Calculated properties

| Compound | Symmetry | System | Theory | Remark | Result | lab value |
|---|---|---|---|---|---|---|
| cubic Be1 C2 Mg3 | Pn-3m | - | SG4 | doubtful: the cell and its end members may not have kept one structure | mixing enthalpy with respect to Fm-3m Mg2C and Fm-3m Be2C 243.6 meV per atom | - |
| monoclinic Cu2 Ge1 O4 | C2/c | Pb_Ge center, substitution level 1/4 | AM05 | doubtful: it includes the strain energy of another functional's geometry | substitution energy 2.22 eV | - |
| orthorhombic trinickel boride (100) surface | Cmcm | 5.4 Å thick film | HSEsol | - | calculated energy band gap 0.00 eV | bulk Ni3B (Pnma): band gap 0 eV (a metal, no gap) |
| half-Heusler HfPtPb | - | - | r2SCAN | - | CBM effective mass 0.72 m₀ | - |
| hexagonal Al1 C2 P1 V4 (11-20) surface | P-6m2 | 7.4 Å thick film | r2SCAN | - | mean NN distance 2.096 Å; film thickness measured between the outermost atomic centers 6.783 Å; shortest interatomic distance 1.916 Å | - |
| triclinic Hf3 S2 Se6 Zr1 | P1 | - | HSE06+D3(BJ) | - | calculated maximum gap around the Fermi energy 1.180 eV; calculated ε(lowest unoccupied) − ε(highest occupied) 1.180 eV | - |
| 6H-BaFeO3 | P63/mmc | Y_Ba center (site 2 of 2), substitution level 1/6 | vdW-DF-C09 | - | density of states within about 0.4 eV of the Fermi energy 0.346 states/eV per atom; spin polarization around the Fermi energy -62.59 %; total magnetic moment per cell 19.35 μ_B; largest local magnetic moment (spin contribution) 3.522 μ_B | - |
| cubic In7 Ir3 | Im-3m | Ni_Ir center, substitution level 1/12 | r2SCAN | - | substitution energy 0.06 eV | - |
| orthorhombic Ti3Sn (110) surface | - | 15.0 Å thick film | HSE06 | - | electron work function 4.58 eV | - |
| germanium monotelluride | - | Ge_Te× center in a sheet, tellurium-rich, 32 atoms/cell | PET-OMAD-S (machine-learned potential) | - | E_form 1.27 eV | - |
| tetragonal Ge2 Ta3 (100) surface | P4/mbm | 3.4 Å thick film | HSE06 | - | electron work function 4.35 eV | - |
| hexagonal Cs1 Gd1 S2 | P63/mmc | Va_Gd× center, 32 atoms per supercell, pure elements as reference | SevenNet-0 (machine-learned potential) | - | E_form 8.29 eV | - |